DFT results

[PET-OMAD-S (machine-learned potential)] monoclinic SiC3 (Cm, no. 8): alloy formation energy referenced to the C2/m phases of silicon and carbon = 469.1 meV/atom